Calculated properties

At the rev-vdW-DF2 level, H2* + Br* → HBr* + H* on the silicon-terminated (110) surface of Mo5Si3 (remark: this method missed its lab check; DFT didn't follow the whole path) shows an activation barrier from the separately adsorbed reactants of 1.52 eV.

According to r2SCAN+rVV10//rev-vdW-DF2, Ir(acac)3(a) + O(a) = Ir(acac)2(a) + CH3C(O)2CHC(CH3)O(a) on Ir(100) (acac: acetylacetonate) (remark: the same calculation in rev-vdW-DF2 missed its lab check; the saddle is only one stage's, and another may be higher; DFT didn't follow the whole path) has an activation barrier from the separately adsorbed reactants of 1.55 eV.

At the RPBE//rev-vdW-DF2 level, the reaction HBr* + O* → OH* + Br* on Mo/Si-terminated tetragonal MoSi2(110) shows an activation barrier from the separately adsorbed reactants of 0.24 eV.

At the optB88-vdW//rev-vdW-DF2 level, the surface step TiF4* + SiI3* → TiF3* + SiFI3* on the Si/Ti-terminated (0001) face of Ti5Si3 (remark: the same calculation in rev-vdW-DF2 missed its lab check; the program warned about an electronic state) shows an activation barrier from the separately adsorbed reactants of 1.84 eV.

According to rev-vdW-DF2, the reaction NH3* + Cl* → NH2* + HCl* on Al-terminated NiAl(100) (remark: this method missed its lab check; a lower minimum lies just before the saddle; a reactant or product has no intact minimum) has an activation barrier from the separately adsorbed reactants of 1.75 eV.

At the RPBE//rev-vdW-DF2 level, the surface reaction Hf(NH)F* + H* ⟶ Hf(NH)* + HF* on the Hf/N-terminated HfN(100) slab (remark: freeing the products takes more than this barrier; the path's real top is probably higher; a lower minimum lies just before the saddle; only an estimate, as no saddle converged; a reactant or product has no intact minimum) shows an activation barrier from the separately adsorbed reactants of 2.97 eV.

At the RPBE//rev-vdW-DF2 level, Al(CH3CH(CH2)CH3)3* + CuI* → Al(CH3CH(CH2)CH3)3I* + Cu* on the Al/Cu-terminated (101) surface of θ-CuAl2 (remark: only an estimate, as no saddle converged) shows an activation barrier from the separately adsorbed reactants of 0.28 eV.

At the optB88-vdW//rev-vdW-DF2 level, the reaction of adsorbed RhH(CO)4 with adsorbed O to give adsorbed RhH(CO)3 and adsorbed CO2 on Rh(111) pre-covered with 10.2 O atoms per nm² (supercell area of 1.57 nm²) (remark: the same calculation in rev-vdW-DF2 missed its lab check on clean surfaces' barriers; it may split as it lands; the barrier may be too high, as the path starts above the reactants' lowest state) shows an activation barrier from the separately adsorbed reactants of 1.53 eV.

At the rev-vdW-DF2 level, the reaction of adsorbed MoF5 with adsorbed H to give adsorbed MoF4 and adsorbed HF on Mo(110) pre-covered with 10.7 H atoms per nm² (supercell area of 1.12 nm²) (remark: this method missed its lab check on clean surfaces' barriers; an adsorbed state may be short-lived; only an estimate, as no saddle converged) shows an activation barrier from the separately adsorbed reactants of 1.72 eV.

According to rev-vdW-DF2, the surface step TaF5* + Al* → TaF4* + AlF* on the Al-terminated Al3Ta(110) surface carrying 17.2 preadsorbed Al per nm² (supercell area of 1.4 nm²) (remark: this method missed its lab check on clean surfaces' barriers; the barrier may be too low, as DFT didn't follow the whole path; a lower minimum lies just before the saddle; DFT didn't follow the whole path) has an activation barrier from the separately adsorbed reactants of 0.34 eV.

At the RPBE//rev-vdW-DF2 level, *CH2C(O)CCHCHC + *O → *CHC(O)CCHCHC + *OH on Pt(111) shows an activation barrier from the separately adsorbed reactants of 1.10 eV.

At the RPBE//rev-vdW-DF2 level, the Langmuir–Hinshelwood step WCl6* + Si* → WCl5* + SiCl* on Si-precovered (14.5 Si per nm²), Si-terminated tetragonal WSi2(112) (supercell area of 1.24 nm²) (remark: the layer rearranges into a lower form than its reference; an adsorbed state may be short-lived; the surface itself rearranges; the search may have missed a lower arrangement of the layer) shows an activation barrier from the separately adsorbed reactants of 1.12 eV.

At the rev-vdW-DF2 level, the reaction Si2H6* + Cl* → SiH3SiH2* + HCl* on Ni/Si-terminated NiSi(111) precovered with 6.9 Cl per nm² (1.16 nm² cell) (remark: this method missed its lab check on clean surfaces' barriers; the layer rearranges into a higher form than its reference, and a lower one may exist; the surface itself rearranges) shows an activation barrier from the separately adsorbed reactants of 1.17 eV.

At the rev-vdW-DF2 level, the reaction Si2H6* + F* → SiH3SiH2* + HF* on Si-terminated IrSi(011) (axes b < a < c) precovered with 5.1 F per nm² (1.57 nm² cell) (remark: this method missed its lab check on clean surfaces' barriers; an adsorbed state may be short-lived; it may split as it lands; the surface itself rearranges; the layer rearranges into a higher form than its reference, and a lower one may exist; the barrier may be too high, as the path starts above the reactants' lowest state; the saddle has no imaginary mode on a rigid slab; DFT didn't follow the whole path) shows an activation barrier from the separately adsorbed reactants of 0.79 eV.

According to rev-vdW-DF2, the reaction Ru(dmbd)(CO)3* + O* → Ru(CH3C(CH2)C(CH2)CH2)(CO)3* + OH* on Ru(10-15) precovered with 5.9 O per nm² (1.69 nm² cell, dmbd: 2,3-dimethylbutadiene) (remark: this method missed its lab check on clean surfaces' barriers; the search may have missed a lower arrangement of the layer) has an activation barrier from the separately adsorbed reactants of 1.53 eV.

At the RPBE//rev-vdW-DF2 level, the reaction Ni(tmeda)(CH3)Cl* + H* → Ni(tmeda)Cl* + CH4* on Ni(111) (tmeda: tetramethylethylenediamine) (remark: only an estimate, as no saddle converged; further bonds break past the saddle) shows an activation barrier from the separately adsorbed reactants of 1.03 eV.